Relaxed structures from a DFT study of these cases:
- Pt on Si's site with added H near the interface of SiO2 on Si0.75Ge0.25(001) strained to Si
- Pt on Si's site near the interface of SiO2 on Si0.75Ge0.25(001) strained to Si

They can include metastable forms and reference structures, such as a clean host or a free molecule. Learned potentials proposed many of the starting structures, and made any amorphous part.

A periodic cell (Ge20H6O69PtSi112, charge -1, net moment 3 μB), relaxed in r2SCAN:
208
Lattice="10.8886 0 0 0 10.8886 0 0.5327 0.1803 30.2467" pbc="T T T"
O 2.82 8.198 0.144
O 8.333 2.71 0.24
Si 4.408 4.118 0.64
Si 1.661 7.104 0.592
Si 3.939 9.321 0.627
Si 1.287 1.285 0.71
Si 9.148 9.107 0.744
Si 7.254 1.569 0.761
Si 9.446 3.781 0.832
Si 7.458 7.382 0.754
Si 2.816 5.418 1.845
Si 5.585 8.206 1.938
Si 2.831 0.042 1.967
Si 8.326 5.526 1.961
Si 0.102 8.206 1.962
Si 5.689 2.773 2.052
Si 8.296 10.853 2.091
Si 0.05 2.611 2.175
Si 4.22 1.406 3.322
Si 1.506 4.074 3.316
Si 4.209 6.779 3.257
Si 1.475 9.556 3.341
Si 7.007 4.154 3.396
Si 9.706 6.808 3.369
Si 6.856 9.554 3.404
Si 9.617 1.281 3.518
Si 2.882 2.763 4.708
Ge 5.54 5.45 4.742
Si 2.875 8.175 4.652
Si 8.304 8.188 4.703
Si 8.316 2.759 4.78
Ge 0.144 5.415 4.755
Ge 0.13 10.824 4.839
Ge 5.514 10.915 4.786
Ge 1.526 1.399 6.149
Ge 1.539 6.837 6.127
Ge 6.955 6.844 6.142
Si 4.16 9.504 6.138
Ge 6.935 1.413 6.176
Si 4.196 4.081 6.155
Si 9.668 4.064 6.177
Si 9.615 9.477 6.186
Si 2.873 5.449 7.537
Si 8.311 5.434 7.521
Si 5.553 8.198 7.523
Si 11.007 8.154 7.531
Si 2.85 10.875 7.532
Si 8.298 10.886 7.542
Si 0.133 2.731 7.554
Si 5.553 2.76 7.551
Si 4.19 1.383 8.875
Si 9.644 1.373 8.906
Si 1.518 4.073 8.896
Si 6.955 4.087 8.9
Si 4.211 6.835 8.899
Si 9.658 6.792 8.887
Si 1.482 9.516 8.887
Si 6.923 9.537 8.896
Si 8.299 8.165 10.225
Si 2.886 2.741 10.276
Si 8.308 2.746 10.286
Ge 5.575 5.447 10.284
Ge 11.012 5.404 10.28
Si 2.859 8.2 10.268
Ge 5.532 10.912 10.275
Ge 10.995 10.863 10.29
Si 9.612 9.466 11.648
Ge 1.536 1.368 11.68
Ge 6.902 1.419 11.706
Si 4.229 4.072 11.694
Si 9.648 4.071 11.708
Ge 1.514 6.808 11.676
Ge 6.988 6.823 11.702
Si 4.167 9.567 11.685
Si 11.037 2.718 13.046
Si 10.91 8.072 13.021
Si 5.565 8.236 12.998
Si 8.231 10.817 12.986
Si 2.914 5.436 13.065
Si 8.379 5.471 13.115
Si 2.856 10.899 13.14
Si 5.554 2.794 13.166
Si 9.614 1.28 14.254
Si 1.406 9.41 14.289
Si 1.561 4.052 14.405
Si 4.272 6.888 14.374
Si 6.877 9.537 14.438
Si 4.186 1.43 14.535
Si 7.009 4.159 14.484
Pt 9.629 6.833 14.511
Si 10.892 10.72 15.581
Si 8.386 2.662 15.694
Si 2.788 8.152 15.689
Ge 11.096 5.398 15.823
Ge 5.784 5.738 15.836
Si 8.268 8.224 15.804
Si 3.036 2.977 15.95
Ge 5.572 10.934 15.909
O 1.077 0.853 16.298
Si 10.097 3.593 16.992
Si 7.309 1.18 17.15
Si 4.22 4.615 17.087
Si 1.823 6.556 17.124
Si 3.94 9.614 17.079
Si 9.389 9.761 17.099
Si 0.821 1.973 17.438
O 2.329 2.596 17.439
Ge 6.92 7.208 17.498
O 3.062 5.627 17.683
O 8.387 10.948 17.681
H 3.015 10.533 17.799
H 9.658 3.945 18.357
O 5.018 3.986 18.364
O 1.106 7.218 18.436
O 9.989 8.988 18.431
O 6.806 2.025 18.458
Si 5.309 8.564 18.61
O 0.361 1.181 18.779
Si 6.327 3.423 19.109
O 7.551 4.492 19.16
O 9.585 6.43 19.192
Si 10.63 7.682 19.152
Si 7.999 6.055 19.364
O 5.915 9.856 19.462
O 4.711 7.556 19.778
Si 10.936 1.233 20.353
O 5.857 3.126 20.618
O 9.342 1.179 20.712
O 11.046 8.138 20.657
O 0.67 2.61 20.901
O 4.647 0.806 21.026
O 7.739 6.355 20.965
Si 5.635 10.42 20.953
O 0.708 10.783 21.003
O 3.263 2.993 21.238
Si 4.55 7.693 21.383
Si 4.721 2.364 21.462
O 1.588 4.98 21.634
Si 10.932 9.434 21.611
O 7.039 10.907 21.569
Si 8.597 0.257 21.828
Si 1.783 3.359 21.786
O 3.028 7.296 21.764
O 4.933 9.218 21.801
O 9.35 9.713 21.865
O 5.511 6.688 22.204
Si 7.013 6.133 22.395
Si 2.324 6.082 22.561
O 6.995 4.573 22.865
O 5.206 2.55 23.002
O 0.776 9.152 23.018
O 8.743 0.971 23.267
O 1.529 2.837 23.295
O 3.472 5.253 23.35
O 7.701 6.984 23.597
O 1.328 6.678 23.681
Si 6.212 3.52 23.825
H 1.995 3.246 24.03
Si 0.658 8.056 24.19
O 10.014 7.747 24.51
Si 8.094 1.217 24.715
O 7.215 2.576 24.671
O 5.354 4.384 24.898
Si 3.928 5.129 24.883
Si 8.57 7.226 24.937
O 7.187 10.813 25.139
O 2.763 4.209 25.547
O 1.363 8.61 25.518
O 4.042 6.586 25.562
O 9.323 1.443 25.744
O 8.704 5.819 25.747
O 7.945 8.373 25.907
O 5.431 8.846 25.947
Si 6.878 9.571 26.145
H 2.823 10.601 26.075
O 0.758 2.703 26.384
Si 4.542 7.675 26.652
Si 2.141 9.443 26.661
Si 2.034 3.579 26.844
Si 10.155 2.245 26.865
O 9.353 3.618 27.21
Si 8.963 5.197 27.22
O 3.249 8.415 27.293
O 3.109 2.629 27.583
O 6.924 10.202 27.643
O 5.277 4.171 27.652
O 1.625 4.803 27.805
O 5.406 6.851 27.759
O 1.087 9.971 27.773
O 10.177 6.041 27.916
O 5.369 1.463 27.966
O 10.349 1.203 28.098
O 7.599 5.364 28.063
Si 4.564 2.835 28.253
Si 6.016 5.46 28.332
Si 6.153 0.249 28.717
Si 0.576 5.548 28.781
Si 11.022 10.782 28.798
O 9.914 9.762 29.408
O 1.377 6.752 29.501
O 5.102 10.209 29.529
H 7.708 7.334 29.564
O 7.222 0.952 29.695
O 4.423 3.128 29.84
O 10.915 4.467 29.839
O 5.758 5.38 29.936
H 2.345 2.416 29.974
O 0.968 0.356 30.095

A periodic cell (Ge20H6O69PtSi112), relaxed in r2SCAN:
208
Lattice="10.8886 0 0 0 10.8886 0 0.5327 0.1803 30.2467" pbc="T T T"
O 2.804 8.253 0.115
O 8.318 2.765 0.226
Si 4.407 4.145 0.631
Si 1.646 7.159 0.558
Si 3.929 9.372 0.586
Si 1.272 1.341 0.686
Si 7.251 1.615 0.746
Si 7.445 7.428 0.719
Si 9.14 9.145 0.713
Si 9.425 3.837 0.82
Si 2.804 5.465 1.799
Si 2.826 0.098 1.927
Si 8.305 5.582 1.938
Si 0.092 8.259 1.934
Si 5.574 8.255 1.895
Si 5.687 2.813 2.042
Si 0.043 2.67 2.149
Si 8.301 10.898 2.059
Si 4.198 6.827 3.21
Si 4.21 1.453 3.289
Si 1.496 4.134 3.277
Si 9.689 6.868 3.333
Si 1.47 9.613 3.3
Si 6.997 4.207 3.371
Si 6.848 9.603 3.355
Si 9.615 1.329 3.483
Si 2.868 8.226 4.602
Ge 5.509 0.07 4.734
Si 2.872 2.819 4.661
Si 8.313 2.809 4.739
Ge 0.131 5.477 4.704
Ge 5.526 5.506 4.702
Si 8.288 8.25 4.665
Ge 0.129 10.877 4.801
Ge 1.52 1.46 6.101
Ge 6.925 1.457 6.118
Si 4.183 4.135 6.108
Si 9.662 4.13 6.119
Ge 1.522 6.894 6.073
Ge 6.937 6.903 6.097
Si 9.605 9.539 6.142
Si 4.158 9.554 6.08
Si 8.297 0.067 7.495
Si 0.132 2.811 7.49
Si 5.542 2.801 7.485
Si 2.849 5.503 7.478
Si 8.3 5.492 7.461
Si 10.993 8.209 7.478
Si 5.535 8.255 7.478
Si 2.855 10.932 7.462
Si 4.185 1.43 8.817
Si 9.638 1.481 8.838
Si 6.942 4.134 8.817
Si 9.653 6.835 8.834
Si 4.169 6.891 8.837
Si 1.48 9.583 8.802
Si 6.929 9.587 8.831
Si 1.516 4.128 8.855
Ge 5.544 0.078 10.199
Ge 11.031 0.099 10.164
Si 2.885 2.788 10.226
Si 8.31 2.852 10.238
Ge 5.515 5.453 10.171
Ge 11.006 5.456 10.243
Si 8.294 8.204 10.163
Si 2.811 8.255 10.21
Si 9.638 9.611 11.466
Ge 1.527 1.444 11.648
Ge 6.891 1.516 11.613
Ge 6.904 6.824 11.561
Si 4.157 9.616 11.571
Si 4.201 4.125 11.654
Si 9.652 4.155 11.707
Ge 1.486 6.861 11.659
Si 8.249 10.898 12.814
Si 5.5 8.23 12.862
Si 10.897 8.27 12.909
Si 11.024 2.77 13.047
Si 2.907 5.491 13.047
Si 2.917 10.955 13.035
Si 5.571 2.858 13.105
Si 8.264 5.524 13.075
Si 8.904 7.56 14.092
Si 7.08 9.349 14.121
Si 9.618 1.248 14.204
Si 1.532 9.484 14.265
Si 4.299 1.395 14.449
Si 1.499 4.179 14.397
Si 4.314 6.897 14.367
Si 7.006 4.147 14.528
Si 10.762 10.51 15.472
Si 8.397 2.571 15.691
Si 2.803 8.094 15.714
Ge 5.734 10.737 15.74
Si 3.024 2.938 15.812
Pt 10.283 8.17 15.787
Ge 11.015 5.568 15.879
Ge 5.88 5.83 15.903
O 0.353 0.378 16.832
Si 10.091 3.601 16.927
Si 4.054 9.563 16.998
Si 7.367 0.964 17.109
O 2.224 2.193 17.058
Si 4.251 4.564 17.073
Si 1.829 6.497 17.228
Si 8.858 8.987 17.423
Si 0.682 1.841 17.454
O 8.32 10.559 17.531
H 3.2 10.617 17.613
O 3.077 5.532 17.726
Ge 7.078 7.292 17.696
O 5.067 3.78 18.246
H 9.591 3.87 18.287
O 6.89 1.845 18.418
O 1.115 7.184 18.54
Si 5.298 8.532 18.667
O 9.762 8.748 18.782
O 0.525 1.576 19.029
Si 6.348 3.238 19.072
O 7.519 4.369 19.175
O 9.673 6.152 19.315
Si 10.627 7.478 19.352
Si 8.05 5.896 19.453
O 5.851 9.832 19.521
O 4.572 7.545 19.762
Si 10.945 1.197 20.507
O 5.81 2.947 20.554
O 9.325 1.062 20.704
O 11.063 7.949 20.839
O 0.682 10.635 20.927
O 7.794 6.25 21.026
Si 5.6 10.333 21.046
O 4.596 0.698 21.157
O 3.217 2.903 21.251
O 0.582 2.415 21.403
Si 4.486 7.6 21.382
Si 4.68 2.278 21.493
O 7.027 10.801 21.622
Si 10.933 9.339 21.669
O 1.542 4.843 21.83
O 2.975 7.19 21.773
Si 8.591 0.168 21.854
O 4.916 9.098 21.852
O 9.353 9.629 21.921
Si 1.816 3.233 22.021
O 5.485 6.561 22.101
Si 6.986 6.067 22.416
Si 2.301 6.011 22.652
O 6.998 4.511 22.873
O 5.194 2.537 23.009
O 0.795 9.143 23.085
O 8.76 0.94 23.258
O 3.508 5.24 23.407
O 1.84 2.724 23.547
O 7.582 6.965 23.629
Si 6.212 3.477 23.846
O 1.347 6.659 23.775
H 2.286 3.232 24.23
Si 0.62 8.024 24.238
O 9.954 7.694 24.416
Si 8.131 1.198 24.713
O 7.221 2.533 24.675
O 5.386 4.354 24.93
Si 3.983 5.141 24.934
Si 8.525 7.203 24.925
O 7.239 10.791 25.144
O 2.808 4.263 25.628
O 4.123 6.612 25.565
O 1.22 8.561 25.623
O 9.37 1.457 25.72
O 8.674 5.794 25.726
O 7.952 8.352 25.925
O 5.445 8.889 25.979
H 2.765 10.548 25.964
Si 6.91 9.573 26.164
O 0.764 2.761 26.419
Si 4.56 7.711 26.67
Si 2.107 9.435 26.655
Si 10.163 2.27 26.862
Si 2.049 3.61 26.893
O 9.326 3.62 27.21
Si 8.953 5.2 27.205
O 3.238 8.424 27.273
O 3.118 2.634 27.606
O 5.267 4.216 27.662
O 6.966 10.226 27.654
O 5.412 6.897 27.794
O 1.138 10.034 27.806
O 5.405 1.505 27.937
O 1.66 4.83 27.866
O 10.186 6.051 27.861
O 10.345 1.231 28.097
O 7.604 5.393 28.069
Si 4.58 2.859 28.25
Si 6.022 5.496 28.341
Si 6.169 0.284 28.696
Si 0.567 5.598 28.768
Si 11.024 10.818 28.797
O 9.915 9.782 29.378
O 1.339 6.829 29.478
H 7.705 7.376 29.528
O 5.094 10.253 29.49
O 7.218 0.985 29.695
O 4.442 3.138 29.842
O 10.89 4.541 29.84
H 2.318 2.453 29.926
O 5.773 5.406 29.946
O 0.921 0.399 30.126

A periodic cell (Ge20H6O69PtSi112, charge -4), relaxed in r2SCAN:
208
Lattice="10.8886 0 0 0 10.8886 0 0.5327 0.1803 30.2467" pbc="T T T"
O 2.824 8.217 0.088
O 8.346 2.718 0.199
Si 1.678 7.136 0.614
Si 3.938 9.321 0.647
Si 1.325 1.331 0.749
Si 4.405 4.121 0.673
Si 7.273 1.596 0.786
Si 7.482 7.41 0.796
Si 9.155 9.118 0.764
Si 9.443 3.774 0.864
Si 2.815 5.432 1.84
Si 5.581 8.226 1.936
Si 2.845 0.044 1.969
Si 8.343 5.527 1.959
Si 0.097 8.225 1.964
Si 5.702 2.792 2.061
Si 8.301 10.857 2.09
Si 0.044 2.608 2.188
Si 4.198 6.808 3.25
Si 4.221 1.429 3.313
Si 1.516 4.071 3.304
Si 1.489 9.557 3.339
Si 7.028 4.168 3.398
Si 9.703 6.826 3.363
Si 6.867 9.556 3.403
Si 9.597 1.293 3.53
Si 2.874 8.18 4.638
Si 2.885 2.772 4.683
Ge 0.132 5.414 4.735
Ge 5.528 5.455 4.724
Si 8.303 8.189 4.671
Si 8.305 2.775 4.771
Ge 0.121 10.821 4.825
Ge 5.504 10.911 4.768
Ge 1.526 1.409 6.133
Si 4.189 4.082 6.145
Ge 1.537 6.838 6.12
Ge 6.95 6.857 6.133
Si 4.149 9.503 6.129
Ge 6.926 1.418 6.166
Si 9.651 4.078 6.168
Si 9.607 9.46 6.164
Si 11.008 2.745 7.519
Si 5.53 2.758 7.535
Si 2.869 5.441 7.525
Si 8.289 5.43 7.509
Si 10.992 8.147 7.514
Si 5.526 8.196 7.507
Si 2.842 10.872 7.513
Si 8.288 10.864 7.501
Si 9.628 1.373 8.837
Si 4.172 1.384 8.866
Si 1.511 4.069 8.877
Si 6.927 4.084 8.886
Si 4.192 6.836 8.895
Si 9.635 6.793 8.872
Si 1.478 9.512 8.867
Si 6.905 9.533 8.869
Si 8.285 2.709 10.227
Si 8.271 8.168 10.206
Ge 10.988 10.898 10.232
Si 2.871 2.742 10.273
Ge 5.557 5.449 10.296
Ge 10.991 5.388 10.26
Si 2.832 8.188 10.274
Ge 5.513 10.902 10.264
Si 9.626 3.999 11.644
Si 9.588 9.533 11.566
Ge 1.532 1.359 11.681
Ge 6.878 1.426 11.695
Si 4.184 4.086 11.716
Ge 1.434 6.832 11.687
Ge 7.023 6.786 11.713
Si 4.17 9.545 11.692
Si 11.018 2.705 13.044
Si 10.763 8.122 12.968
Si 5.587 8.211 13.006
Si 8.216 10.825 12.972
Si 2.83 5.442 13.088
Si 8.494 5.43 13.078
Si 2.845 10.875 13.144
Si 5.546 2.813 13.169
Si 1.324 9.399 14.247
Si 9.604 1.264 14.268
Si 4.238 6.886 14.364
Si 4.18 1.432 14.526
Si 1.446 4.088 14.464
Si 7.053 4.178 14.453
Pt 9.645 6.826 14.514
Si 6.936 9.493 14.452
Si 10.88 10.705 15.612
Si 8.361 2.639 15.701
Si 2.696 8.122 15.653
Ge 5.791 5.747 15.819
Si 8.444 8.27 15.842
Si 3.014 2.997 15.929
Ge 5.561 10.888 15.894
Ge 10.88 5.335 15.964
O 1.134 0.797 16.301
Si 3.897 9.562 17.041
Si 10.07 3.444 17.1
Si 4.191 4.654 17.066
Si 1.72 6.532 17.114
Si 7.261 1.185 17.155
Si 9.368 9.84 17.189
O 2.349 2.581 17.44
Si 0.868 1.901 17.45
Ge 6.968 7.242 17.453
O 3.011 5.648 17.657
O 8.368 0.139 17.786
H 3.025 10.48 17.83
O 6.721 2.066 18.438
O 4.961 4.056 18.391
O 1.092 7.275 18.449
H 9.616 3.691 18.491
O 9.968 9.06 18.542
Si 5.304 8.532 18.554
O 0.505 1.096 18.827
Si 6.281 3.47 19.091
O 7.521 4.521 19.164
O 9.584 6.452 19.213
Si 10.619 7.716 19.177
Si 7.985 6.087 19.348
O 5.877 9.846 19.421
O 4.724 7.535 19.762
Si 10.988 1.189 20.369
O 5.838 3.16 20.616
O 9.385 1.126 20.693
O 11.051 8.122 20.706
O 0.672 2.583 20.941
Si 5.645 10.4 20.913
O 4.682 0.804 21.031
O 7.75 6.365 20.975
O 0.747 10.764 21.083
O 3.262 2.955 21.282
Si 4.56 7.681 21.356
Si 4.74 2.36 21.466
O 7.07 10.852 21.514
O 1.606 4.963 21.636
Si 10.957 9.412 21.663
Si 8.614 0.238 21.814
Si 1.785 3.343 21.812
O 3.038 7.285 21.759
O 4.94 9.208 21.779
O 9.382 9.707 21.941
O 5.511 6.681 22.199
Si 7.017 6.138 22.394
Si 2.344 6.068 22.558
O 7.007 4.579 22.872
O 5.243 2.538 23.004
O 0.811 9.126 23.067
O 8.705 1.009 23.23
O 1.52 2.857 23.331
O 3.493 5.241 23.347
O 7.677 6.99 23.616
O 1.348 6.646 23.688
Si 6.228 3.524 23.832
H 1.972 3.284 24.066
Si 0.668 8.011 24.218
O 10.015 7.697 24.48
Si 8.114 1.234 24.708
O 7.232 2.592 24.69
O 5.359 4.379 24.898
Si 3.942 5.141 24.888
Si 8.566 7.221 24.947
O 7.221 10.824 25.143
O 4.079 6.609 25.534
O 2.765 4.249 25.562
O 1.339 8.536 25.571
O 9.374 1.462 25.693
O 8.69 5.82 25.761
O 7.985 8.399 25.906
O 5.47 8.853 25.946
H 2.812 10.544 25.993
Si 6.91 9.59 26.166
O 0.783 2.728 26.378
Si 4.58 7.68 26.652
Si 2.148 9.419 26.664
Si 10.181 2.252 26.853
Si 2.055 3.6 26.869
O 9.359 3.615 27.18
Si 8.979 5.195 27.236
O 3.282 8.415 27.279
O 3.142 2.639 27.565
O 5.305 4.173 27.644
O 5.443 6.842 27.736
O 6.946 10.223 27.653
O 1.644 4.808 27.836
O 1.122 9.997 27.76
O 10.21 6.034 27.892
O 5.383 1.461 27.954
O 10.365 1.196 28.059
O 7.62 5.354 28.079
Si 4.592 2.838 28.262
Si 6.036 5.454 28.356
Si 6.164 0.261 28.748
Si 0.587 5.559 28.818
Si 11.061 10.806 28.81
O 9.964 9.789 29.415
O 1.39 6.77 29.505
O 5.11 10.212 29.529
H 7.698 7.33 29.613
O 7.225 0.986 29.702
O 4.45 3.135 29.834
O 10.901 4.478 29.847
O 5.754 5.383 29.941
O 1.041 0.432 30.047
H 2.371 2.505 30.045

A periodic cell (Ge20H6O69PtSi112, charge -3, net moment 1 μB), relaxed in r2SCAN:
208
Lattice="10.8886 0 0 0 10.8886 0 0.5327 0.1803 30.2467" pbc="T T T"
O 2.819 8.21 0.111
O 8.339 2.714 0.214
Si 1.667 7.123 0.605
Si 3.937 9.322 0.638
Si 1.305 1.314 0.733
Si 4.403 4.122 0.658
Si 7.263 1.585 0.775
Si 9.441 3.778 0.85
Si 7.469 7.401 0.779
Si 9.149 9.115 0.753
Si 2.812 5.428 1.842
Si 5.58 8.22 1.937
Si 2.837 0.046 1.965
Si 8.334 5.528 1.956
Si 0.095 8.221 1.96
Si 5.694 2.786 2.055
Si 8.297 10.856 2.089
Si 0.045 2.613 2.183
Si 4.218 1.421 3.316
Si 1.507 4.076 3.311
Si 4.201 6.797 3.254
Si 1.48 9.559 3.338
Si 7.016 4.165 3.395
Si 9.701 6.821 3.362
Si 6.861 9.558 3.404
Si 9.604 1.29 3.524
Si 2.871 8.181 4.644
Si 2.881 2.771 4.693
Ge 0.136 5.423 4.742
Ge 5.532 5.456 4.732
Si 8.3 8.189 4.684
Ge 5.507 0.029 4.774
Si 8.307 2.772 4.774
Ge 0.125 10.826 4.83
Ge 1.524 1.408 6.14
Si 4.19 4.085 6.148
Ge 1.537 6.84 6.125
Ge 6.946 6.855 6.138
Si 4.152 9.51 6.131
Ge 6.928 1.419 6.169
Si 9.656 4.082 6.167
Si 9.611 9.466 6.169
Si 5.538 2.763 7.543
Si 11.014 2.752 7.528
Si 2.873 5.449 7.534
Si 8.294 5.437 7.517
Si 5.531 8.202 7.517
Si 11 8.155 7.526
Si 2.846 10.88 7.523
Si 8.292 10.872 7.512
Si 9.634 1.379 8.848
Si 4.18 1.388 8.877
Si 1.514 4.077 8.888
Si 6.93 4.092 8.897
Si 4.199 6.838 8.909
Si 9.644 6.796 8.881
Si 1.483 9.521 8.881
Si 6.909 9.54 8.879
Si 8.29 2.716 10.237
Si 8.28 8.174 10.213
Ge 10.996 10.909 10.243
Si 2.878 2.749 10.283
Ge 10.998 5.397 10.273
Ge 5.567 5.459 10.309
Si 2.838 8.194 10.287
Ge 5.522 10.911 10.276
Si 9.596 9.543 11.571
Ge 1.541 1.366 11.691
Ge 6.885 1.434 11.705
Si 9.634 4.004 11.652
Si 4.191 4.094 11.723
Ge 1.438 6.84 11.698
Ge 7.034 6.794 11.722
Si 4.181 9.552 11.7
Si 10.768 8.138 12.977
Si 5.598 8.217 13.015
Si 8.225 10.834 12.978
Si 11.028 2.713 13.053
Si 8.5 5.433 13.087
Si 2.838 5.452 13.095
Si 5.555 2.822 13.178
Si 2.856 10.883 13.152
Si 9.612 1.272 14.275
Si 1.333 9.409 14.255
Si 4.248 6.892 14.372
Si 4.19 1.436 14.534
Si 1.454 4.098 14.471
Si 7.06 4.184 14.464
Pt 9.658 6.827 14.516
Si 6.951 9.498 14.458
Si 10.889 10.715 15.618
Si 8.371 2.646 15.709
Si 2.706 8.13 15.659
Ge 5.801 5.755 15.826
Si 3.023 3.004 15.938
Si 8.458 8.271 15.851
Ge 5.573 10.892 15.899
Ge 10.889 5.344 15.976
O 1.142 0.814 16.296
Si 3.907 9.57 17.044
Si 10.079 3.453 17.108
Si 4.2 4.66 17.074
Si 1.73 6.543 17.123
Si 7.27 1.19 17.161
Si 9.382 9.844 17.198
O 2.357 2.588 17.445
Si 0.875 1.906 17.457
Ge 6.979 7.246 17.46
O 3.019 5.655 17.658
O 8.378 0.141 17.784
H 3.034 10.494 17.823
O 6.727 2.069 18.439
O 4.971 4.061 18.393
H 9.622 3.703 18.496
O 1.102 7.284 18.455
O 9.979 9.064 18.547
Si 5.313 8.539 18.559
O 0.504 1.092 18.822
Si 6.289 3.472 19.097
O 7.53 4.522 19.161
O 9.592 6.456 19.21
Si 10.628 7.72 19.187
Si 7.996 6.086 19.352
O 5.883 9.853 19.42
O 4.733 7.538 19.758
Si 10.991 1.189 20.367
O 5.845 3.162 20.619
O 9.388 1.128 20.69
O 11.055 8.123 20.715
O 0.677 2.585 20.928
Si 5.647 10.405 20.915
O 4.684 0.808 21.029
O 7.755 6.365 20.974
O 0.75 10.765 21.083
O 3.267 2.962 21.276
Si 4.563 7.684 21.354
Si 4.742 2.364 21.466
O 7.072 10.856 21.515
O 1.606 4.966 21.629
Si 10.96 9.417 21.668
Si 8.616 0.242 21.814
Si 1.787 3.346 21.803
O 3.041 7.287 21.752
O 4.942 9.211 21.775
O 9.383 9.711 21.943
O 5.513 6.684 22.197
Si 7.019 6.139 22.392
Si 2.344 6.071 22.55
O 7.009 4.58 22.875
O 5.24 2.541 23.006
O 0.81 9.133 23.075
O 8.706 1.015 23.229
O 1.52 2.856 23.321
O 3.492 5.244 23.343
O 7.68 6.992 23.612
O 1.352 6.65 23.685
Si 6.227 3.526 23.832
H 1.979 3.279 24.055
Si 0.67 8.011 24.219
O 10.02 7.692 24.49
Si 8.108 1.234 24.704
O 7.227 2.592 24.695
O 5.358 4.383 24.9
Si 3.939 5.14 24.882
Si 8.566 7.219 24.943
O 7.217 10.822 25.137
O 4.066 6.605 25.541
O 2.765 4.241 25.555
O 1.342 8.531 25.576
O 9.364 1.455 25.7
O 8.683 5.816 25.758
O 7.981 8.393 25.906
O 5.465 8.85 25.941
H 2.801 10.553 26.007
Si 6.906 9.585 26.154
O 0.776 2.721 26.379
Si 4.574 7.68 26.647
Si 2.145 9.418 26.666
Si 10.174 2.247 26.85
Si 2.05 3.595 26.856
O 9.356 3.611 27.189
Si 8.971 5.19 27.229
O 3.283 8.42 27.287
O 3.133 2.635 27.565
O 5.299 4.17 27.647
O 6.94 10.217 27.646
O 5.438 6.844 27.739
O 1.642 4.805 27.828
O 1.116 9.984 27.773
O 10.2 6.032 27.894
O 5.377 1.46 27.96
O 10.361 1.194 28.065
O 7.616 5.352 28.082
Si 4.582 2.837 28.257
Si 6.032 5.455 28.346
Si 6.16 0.254 28.734
Si 0.583 5.553 28.801
Si 11.044 10.794 28.804
O 9.94 9.778 29.408
O 1.381 6.764 29.502
O 5.108 10.208 29.527
H 7.696 7.336 29.593
O 7.224 0.972 29.698
O 4.435 3.135 29.834
O 10.904 4.474 29.842
O 5.752 5.384 29.937
H 2.357 2.466 30.012
O 1 0.403 30.07
